DFT results

Task: estimate the BEEF-vdW on rev-vdW-DF2 geometries result for an ordered monolayer of the thiol C12H23F3S (R-SH → RS* + ½ H2, R = 12,12,12-trifluorododecyl) on pristine Cu(100) (surface density 3.94 molecules per nm², 1 in each cell) (remark: not checked against measurements).
Answer: work function of the uncoated surface 4.73 eV